Simulation summary

compound; symmetry; case; method; remark; result
rhombohedral Eu3 Hg1 S1 Te3; R3m; +3% biaxial strain parallel to (11-20); DFT-PBEsol; -; "unit-cell parameter a 4.407 Å; c lattice constant 44.50 Å; density 7.337 g/cm^3; avg. NN distance rNN 3.038 Å; distance from mercury to the closest atom in its first coordination shell 3.024 Å; largest Hg–ligand distance in the first coordination shell 3.321 Å"
monoclinic Mn2 Ni7 Pt2; C2/m; -; DFT-PBEsol; -; ΔEf -0.04 eV atom⁻¹
cubic Ag1 Pd2 Zn1; Fm-3m; fixed MgPd2Zn cell; HSEsol; -; calculated bandgap 0.00 eV
tetragonal As2 Mg4 Na1 P1; P4/mmm; -; hybrid DFT (HSE06); -; calculated smallest direct gap 1.730 eV
SrBa2Te3; P-3m1; on the lattice of SrPb2Te3; DFT (LDA); -; CBM effective mass 0.30 mₑ
C17Fe5PtO16; P-1; -; r2SCAN+rVV10; -; volume 14.0 Å3/atom
rhombohedral Ga1 In1 Mg1 O4; R3m; -; PET-OMat-S (machine-learned potential); -; volume 12.1 Å3/atom
tetragonal Hf1 Sn4 Ti5; P4/m; -; SCAN; -; density of states within about 0.2 eV of the Fermi energy 0.852 states/eV per atom
monoclinic Co1 Ge1 Ni1 Si1; Pm; -1% biaxial strain parallel to (001); DFT-PBEsol; -; "density of states within about 0.2 eV of the Fermi energy 0.354 states/eV per atom; ΔE vs. the undeformed cell 2.420 meV atom⁻¹; average of the two in-plane principal stresses (tension taken as positive) -3.096 GPa"
triclinic As1 Bi1 Cd1 O5; P-1; -3% biaxial strain parallel to (001); DFT (r2SCAN); -; "largest O–ligand distance in the first coordination shell 2.440 Å; out-of-plane strain ε⊥ for the (001) orientation 1.937 %"
tetragonal Ge2 Pt2 Y1; P4/nmm; pressure: 6 GPa; DFT (r2SCAN); doubtful: the cell's symmetry or starting geometry may have kept it from a lower structure; lowest zone-center optical phonon frequency (negative if imaginary) 54.20 cm⁻¹
monoclinic V1 W2; P21/m; -; PET-OMat-S (machine-learned potential); -; lowest zone-center optical phonon frequency (negative if imaginary) 109.9 cm⁻¹
trigonal Cd6 S7 Se1 Zn2; P3m1; -; SevenNet-0 (machine-learned potential); -; ΔEf -0.65 eV atom⁻¹
tetragonal Te4 Zr5; I4/m; -; rSCAN; -; density of states within about 0.2 eV of the Fermi energy 0.589 states/eV per atom
tetragonal Cu2 Li1 Y2; P4/mbm; pressure: 4 GPa; hybrid DFT (HSE06); -; calculated bandgap 0.00 eV
hexagonal Cd1 Mg5; P-62m; -; hybrid DFT (HSE06); doubtful: it includes the strain energy of another functional's geometry; ΔEf -0.04 eV atom⁻¹
monoclinic Li3 Nb2 S11; C2/c; -; DFT-PBEsol; without LO-TO splitting; highest optical phonon frequency at Γ 516 cm⁻¹
tetragonal Al1 Mo5 W4; P4/mmm; -; DFT-PBEsol; -; bulk modulus B0 264 GPa
hexagonal C4 Si1 Tl4; P63mc; -; DFT-PBEsol; -; volume 17.0 Å3/atom
tetragonal Ag1 Ba2 F2 Li1 Te2; P-4m2; under +2.25% shear between [001] and [100]; DFT-PBEsol; -; "photon energy at which the absorption coefficient reaches 10 μm⁻¹ 2.826 eV; optical reflectivity at a wavelength of 589 nm 24.17 %; n(589 nm) 2.933; optical constant k at λ = 589 nm 0.040; n(193 nm) 1.231; optical constant k at λ = 193 nm 1.331"
tetragonal Ag1 Al2 Se4; P-42m; -; DFT (r2SCAN); -; "density 4.460 g/cm^3; avg. NN distance rNN 2.432 Å; unit-cell parameter a 5.304 Å; c lattice constant 6.323 Å; ⟨dNN⟩ (Se site, 3-fold coordination) 2.474 Å"
corundum-type V2O3; -; -1% biaxial strain parallel to (11-20); MS-B86bl; -; total magnetic moment per atom 0.80 μB per atom
trigonal As2 O6 Ra1; P-31m; +2.4% axial strain in the [1-100] direction; B1WC; -; calculated smallest direct gap 5.096 eV
ScSb3Se6; R-3m; -0.5% biaxial strain in the (0001) plane; r2SCAN+rVV10; -; "unit-cell parameter a 3.968 Å; c lattice constant 116.4 Å; density 5.551 g/cm^3; avg. NN distance rNN 2.773 Å; distance from scandium to the closest atom in its first coordination shell 2.626 Å; largest Sc–ligand distance in the first coordination shell 2.865 Å"